Simulation summary

At the r²SCAN+rVV10 level, one H2 molecule in amorphous GeO2 (at one cell's bottleneck, in a ring of 11 Ge and 11 O atoms, centred 2.15 Å from the nearest atom of the undisturbed glass, closest contact H to O 2.08 Å, at the transition state) (remark: a learned potential made the glass) shows a net Bader charge on the molecule of 0.01 e, a length of the intramolecular bond (r<sub>intra</sub>) of 0.746 Å, a Δr<sub>max</sub> of the host atoms of 0.23 Å and a strain energy of the glass network of 0.18 eV.

At the r²SCAN+rVV10 level, one N2 molecule in Si-rich hydrogenated amorphous silicon nitride (a-SiN:H, 13 at.% H, Si<sub>52</sub>N<sub>56</sub>H<sub>16</sub> supercell) (at one cell's bottleneck, in a ring of 8 Si and 6 N atoms, centred 1.22 Å from the nearest atom of the undisturbed glass, closest contact N to H 2.03 Å, at the transition state) (remark: the glass is a bond-switching model; for the intact gas, which may also react with the glass) shows a net Bader charge on the molecule of -0.19 e, a length of the intramolecular bond (r<sub>intra</sub>) of 1.118 Å, a Δr<sub>max</sub> of the host atoms of 1.63 Å and a strain energy of the glass network of 1.26 eV.

At the r²SCAN+rVV10 level, one HF molecule in glassy As<sub>2</sub>Se<sub>3</sub> (at one cell's lowest site, centred 2.96 Å from the nearest atom of the undisturbed glass, closest contact H to Se 2.20 Å, at rest) (remark: a learned potential made the glass) shows a net Bader charge on the molecule of -0.10 e, a length of the intramolecular bond (r<sub>intra</sub>) of 0.963 Å, a Δr<sub>max</sub> of the host atoms of 0.28 Å and a strain energy of the glass network of 0.04 eV.

According to r²SCAN+rVV10, one HF molecule in a-SiO_x with x = 1.75 (simulation cell: Si<sub>40</sub>O<sub>70</sub>) (at one cell's lowest site, centred 2.53 Å from the nearest atom of the undisturbed glass, closest contact H to O 1.64 Å, at rest) (remark: the glass is a bond-switching model) has a net Bader charge on the molecule of -0.04 e, a length of the intramolecular bond (r<sub>intra</sub>) of 0.956 Å, a Δr<sub>max</sub> of the host atoms of 0.09 Å and a strain energy of the glass network of 0.07 eV.

At the r²SCAN+rVV10 level, one triplet O2 molecule in amorphous Al2O3 (at one cell's bottleneck, centred 1.63 Å from the nearest atom of the undisturbed glass, closest contact O to Al 1.92 Å, at the transition state) (remark: a learned potential made the glass; bonds of the glass change; the search can miss sites where the gas takes an electron or reacts; for the intact gas, which may also react with the glass; the gas reacts beyond the saddle; the gas is partly an ion, which semilocal DFT favours; some of the gas's spin passes to the glass; a lower path may be missing) shows a net Bader charge on the molecule of -0.78 e, an integrated spin density on the molecule divided by the free-molecule value of 0.61, a length of the intramolecular bond (r<sub>intra</sub>) of 1.329 Å, a Δr<sub>max</sub> of the host atoms of 1.68 Å and a strain energy of the glass network of 2.97 eV.

At the r²SCAN+rVV10 level, one NO molecule in amorphous SiO2 of ordinary density, built by bond switching (at one cell's lowest site, centred 3 Å from the nearest atom of the undisturbed glass, closest contact N to O 2.77 Å, at rest) (remark: the glass is a bond-switching model; the search can miss sites where the gas takes an electron or reacts) shows a net Bader charge on the molecule of -0.02 e, an integrated spin density on the molecule divided by the free-molecule value of 0.99, a length of the intramolecular bond (r<sub>intra</sub>) of 1.166 Å, a Δr<sub>max</sub> of the host atoms of 0.03 Å and a strain energy of the glass network of 0.00 eV.

According to r²SCAN+rVV10, one N2 molecule in glassy HfAl<sub>2</sub>O<sub>5</sub> (at one cell's bottleneck, in a ring of 3 Al, 2 Hf and 5 O atoms, centred 1.62 Å from the nearest atom of the undisturbed glass, closest contact N to O 2.20 Å, at the transition state) (remark: a learned potential made the glass; bonds of the glass change; for the intact gas, which may also react with the glass) has a net Bader charge on the molecule of -0.27 e, a length of the intramolecular bond (r<sub>intra</sub>) of 1.131 Å, a Δr<sub>max</sub> of the host atoms of 0.77 Å and a strain energy of the glass network of 1.82 eV.

At the r²SCAN+rVV10 level, one N2 molecule in glassy ZrSiO<sub>4</sub> (at one cell's bottleneck, centred 1.91 Å from the nearest atom of the undisturbed glass, closest contact N to O 2.21 Å, at the transition state) (remark: a learned potential made the glass; bonds of the glass change; what the saddle joins is unconfirmed; the barrier is only a lower bound for its path) shows a net Bader charge on the molecule of -0.17 e, a length of the intramolecular bond (r<sub>intra</sub>) of 1.118 Å, a Δr<sub>max</sub> of the host atoms of 1.99 Å, a strain energy of the glass network of 1.19 eV and a residual strain energy after gas removal of 0.18 eV.

According to r²SCAN+rVV10, one H2O molecule in glassy LaAlO<sub>3</sub> (at one cell's lowest site, centred 2.27 Å from the nearest atom of the undisturbed glass, closest contact H to O 1.53 Å, at rest) (remark: a learned potential made the glass; for the intact gas, which may also react with the glass) has a net Bader charge on the molecule of -0.07 e, a largest bond distance within the molecule of 1.016 Å, a Δr<sub>max</sub> of the host atoms of 0.41 Å and a strain energy of the glass network of 0.52 eV.

According to r²SCAN+rVV10, one N2 molecule in glassy Zr<sub>2</sub>Al<sub>2</sub>O<sub>7</sub> (at one cell's lowest site, centred 1.81 Å from the nearest atom of the undisturbed glass, closest contact N to O 2.40 Å, at rest) (remark: a learned potential made the glass; bonds of the glass change; for the intact gas, which may also react with the glass) has a net Bader charge on the molecule of -0.14 e, a length of the intramolecular bond (r<sub>intra</sub>) of 1.116 Å, a Δr<sub>max</sub> of the host atoms of 0.94 Å and a strain energy of the glass network of 0.62 eV.

At the r²SCAN+rVV10 level, one NH3 molecule in glassy Si<sub>4</sub>O<sub>5</sub>N<sub>2</sub> (at one cell's bottleneck, in a ring of 8 Si, 3 N and 5 O atoms, centred 2.03 Å from the nearest atom of the undisturbed glass, closest contact H to O 1.94 Å, at the transition state) (remark: a learned potential made the glass; a lower path may be missing) shows a net Bader charge on the molecule of 0.05 e, a largest bond distance within the molecule of 1.008 Å, a Δr<sub>max</sub> of the host atoms of 0.44 Å and a strain energy of the glass network of 0.98 eV.

At the r²SCAN+rVV10 level, one NO molecule in glassy TiSi<sub>2</sub>O<sub>6</sub> (at one cell's lowest site, centred 2.93 Å from the nearest atom of the undisturbed glass, closest contact N to Ti 2.46 Å, at rest) (remark: a learned potential made the glass; the search can miss sites where the gas takes an electron or reacts) shows a net Bader charge on the molecule of 0.01 e, an integrated spin density on the molecule divided by the free-molecule value of 0.94, a length of the intramolecular bond (r<sub>intra</sub>) of 1.160 Å, a Δr<sub>max</sub> of the host atoms of 0.07 Å and a strain energy of the glass network of 0.03 eV.

According to r²SCAN+rVV10, one N2 molecule in glassy CaMgSi<sub>2</sub>O<sub>6</sub> (at one cell's bottleneck, in a ring of 2 Mg, 4 Si and 6 O atoms, centred 1.74 Å from the nearest atom of the undisturbed glass, closest contact N to Mg 2.38 Å, at the transition state) (remark: a learned potential made the glass; bonds of the glass change) has a net Bader charge on the molecule of -0.13 e, a length of the intramolecular bond (r<sub>intra</sub>) of 1.115 Å, a Δr<sub>max</sub> of the host atoms of 0.96 Å and a strain energy of the glass network of 0.76 eV.

According to r²SCAN+rVV10, one triplet O2 molecule in glassy Ta<sub>2</sub>O<sub>5</sub> (at one cell's bottleneck, in a ring of 6 Ta and 6 O atoms, centred 1.72 Å from the nearest atom of the undisturbed glass, closest contact O to O 2.51 Å, at the transition state) (remark: a learned potential made the glass; the search can miss sites where the gas takes an electron or reacts) has a net Bader charge on the molecule of -0.11 e, an integrated spin density on the molecule divided by the free-molecule value of 0.95, a length of the intramolecular bond (r<sub>intra</sub>) of 1.229 Å, a Δr<sub>max</sub> of the host atoms of 0.85 Å and a strain energy of the glass network of 0.39 eV.

According to r²SCAN+rVV10, one H2 molecule in glassy In<sub>2</sub>O<sub>3</sub> (at one cell's bottleneck, in a ring of 4 In and 4 O atoms, centred 1.74 Å from the nearest atom of the undisturbed glass, closest contact H to O 1.67 Å, at the transition state) (remark: a learned potential made the glass; bonds of the glass change; for the intact gas, which may also react with the glass) has a net Bader charge on the molecule of -0.02 e, a length of the intramolecular bond (r<sub>intra</sub>) of 0.766 Å, a Δr<sub>max</sub> of the host atoms of 1.01 Å, a strain energy of the glass network of 0.90 eV and a residual strain energy after gas removal of 0.45 eV.